2H-AlN, Os_Al, charge -1, spin 1, about C3v symmetry, nucleus: Al with 4 N at 1.82 to 1.90 Å, 3.14 Å from the atom with the most spin, mean of 6 alike | r2SCAN on HSE06 geometries | quadrupole coupling eQVzz/h of ²⁷Al: -5.32 MHz | net spin on the atom (in its Voronoi cell): 0.028 electrons